SOGGA predicts that Zr3Ti2N5 in Immm (remark: doubtful: it includes the strain energy of another functional's geometry) has a heat of formation of -1.90 eV atom⁻¹.
optB88-vdW predicts that a gallium atom occupying a germanium lattice site (GaGe) (3-fold site) in Ca3Ag2Ge4 in C2/m (substituted fraction x = 1/12) (remark: doubtful: it includes the strain energy of another functional's geometry) has a substitution energy of -0.06 eV.
HSE12 gives FeNi2 (10-10) in P-62m (slab thickness = 17.6 Å) a theoretical E_gap of 0.00 eV.
HSE06 predicts that Heusler GdCu2In has a theoretical E_gap of 0.00 eV.